{"formula": "LaAu2Ge2", "sg": "Fmmm", "xc": "PBEsol+SOC", "DOS near E_F (about ±0.4 eV) [states/eV per atom]": 0.289}
{"formula": "CuSiP2", "sg": "I-42d", "xc": "WC", "DOS near E_F (about ±0.4 eV) [states/eV per atom]": 0.483}
{"formula": "ScZr2P", "sg": "Cmcm", "case": "Sb substituting for P, 1 in 6", "xc": "DFT-PBEsol", "DOS near E_F (about ±0.4 eV) [states/eV per atom]": 0.896}
{"formula": "BaTeSe", "sg": "Imm2", "case": "neutral Se-on-Te antisite (4-fold site), 36-atom cell", "xc": "r2SCAN+D4", "DOS near E_F (about ±0.4 eV) [states/eV per atom]": 0.166}